Computed values

formula	space group	system	method	WF [eV]	experimental value
(10-10) δ3-MoN surface	-	outermost layer 2 N, subsurface 2 Mo	r2SCAN meta-GGA	4.4	MoN (phase not stated): work function = 5.33 eV (capacitor top electrode material)
(100) tetragonal Zr9Pt11 surface	#87	outermost layer 2 Pt (out of ZrPt3), subsurface Zr	r2SCAN meta-GGA	4.3	-
(112) tetragonal La5Si3 surface	#140	outermost layer La, subsurface 2 La	r2SCAN meta-GGA	2.5	-
(001) tetragonal Ta5B2P surface	#140	outermost layer P, subsurface 2 Ta	r2SCAN meta-GGA	4.5	-
(10-11) rhombohedral Ca3Ni7B2 surface	#166	outermost layer half a layer of Ca, subsurface Ni, Ca and B	r2SCAN meta-GGA	2.9	-
(100) monoclinic IrPt3Si4 surface	#6	outermost layer Si, subsurface 2 Pt	r2SCAN meta-GGA	5.1	-
(111) orthorhombic CaRu2Al10 surface	#63	outermost layer Ca0.5Al (out of CaAl), subsurface Al	r2SCAN meta-GGA	3.9	-
(111) cubic Ag3Sn surface	#225	outermost layer Sn, subsurface Ag	r2SCAN meta-GGA	4.6	-
(10-10) trigonal Fe5Co surface	#164	outermost layer 2 Fe, subsurface FeCo	r2SCAN meta-GGA	4.0	-
SrIrIn4	Pmma	(001) surface, ending in Sr over 2 In	r2SCAN meta-GGA	3.1	-
(100) A15 V3Ga surface	-	outermost layer V2Ga, subsurface V	r2SCAN meta-GGA	4.5	-
(110) orthorhombic FeAl6 surface	#63	outermost layer Al, subsurface 2 Al	r2SCAN meta-GGA	4.5	-
(100) tetragonal Zr8Pd3Zn surface	#123	outermost layer half a layer of Zr4Pd2, subsurface Zr4PdZn	r2SCAN meta-GGA	3.6	-
(111) C15 NbCr2 surface	-	outermost layer Nb, subsurface Cr	r2SCAN meta-GGA	4.1	-
(01-12) rhombohedral SrCa3Mg8 surface	#160	outermost layer SrCa, subsurface 2 Mg	r2SCAN meta-GGA	2.9	-
Sc5Rh4Si10	P4/mbm	(221) surface, ending in 2 Si over Sc	r2SCAN meta-GGA	4.0	-
Ti2Sn	P63/mmc	(11-20) surface, ending in Ti2Sn over Ti2Sn	r2SCAN meta-GGA	4.3	-
(110) orthorhombic Tm2NiSn6 surface	#65	outermost layer Sn, subsurface Tm	r2SCAN meta-GGA	4.1	-
(20-1) monoclinic Cu2ZnGeTeS3 surface	#8	outermost layer Zn, subsurface 2 S	r2SCAN meta-GGA	5.6	-
ScRe2	P63/mmc	(0001) surface, ending in half a plane of Re over Sc	r2SCAN meta-GGA	2.9	-
(111) cubic BaLaRh4 surface	#216	outermost layer Ba, subsurface 3 Rh	r2SCAN meta-GGA	1.6	-
(110) orthorhombic RbCuPdF5 surface	#74	outermost layer half a layer of RbF, subsurface 2 F	r2SCAN meta-GGA	5.3	-
SrNiIn4	Cmcm	(112) surface, ending in In over Ni	r2SCAN meta-GGA	3.7	-
(010) orthorhombic Hf2ZrN surface	#65	outermost layer Hf, subsurface ZrN	r2SCAN meta-GGA	3.5	-
(001) tetragonal La2PdGa10 surface	#139	outermost layer La, subsurface Ga	r2SCAN meta-GGA	2.6	-
Co9Si4B2	I-42m	(110) surface, ending in half a plane of CoSi2 over 2 Co	r2SCAN meta-GGA	5.0	-
(10-11) trigonal TaNiP8 surface	#163	outermost layer 2 P, subsurface P	r2SCAN meta-GGA	4.8	-
(110) cubic LaPd3S4 surface	#223	outermost layer half a layer of Pd, subsurface LaS2	r2SCAN meta-GGA	3.8	-
Ba4AgZn3	Pmm2	(100) surface, ending in Ba2AgZn over Ba2Zn2	r2SCAN meta-GGA	2.6	-
Ca2NiAl3	P63/mmc	(10-11) surface, ending in half a plane of Ni over Al	r2SCAN meta-GGA	3.0	-
Hf2Ga	I4/mcm	(110) surface, ending in Hf over 2 Ga	r2SCAN meta-GGA	3.4	-
NdCuGe2	Cmcm	(131) surface, ending in Cu over Ge	r2SCAN meta-GGA	4.0	-